crystal  symmetry  case  lab value  theory  result
Cs2 Ni1 P2  Cmcm  -  -  hybrid DFT (HSE06)  calculated energy band gap 1.63 eV
Hf3Fe4Ge4  Immm  -  -  DFT (r2SCAN)  net spin moment 0.00 Bohr magnetons per atom
Au1 Cs2 P1  Cmcm  -  -  r2SCAN+rVV10  atomic volume 33.7 Å³ per atom
Ge1 Hf1 Te1  P4/nmm  spin-unpolarized  Ge1 Hf1 Te1 (tetragonal, P4/nmm): density 9.88 g/cm³ (X-ray density)  DFT (PBE)  crystal density 8.72 g/cm3; E_coh per atom 4.86 eV atom⁻¹; DOS(E_F) 0.23 per eV per atom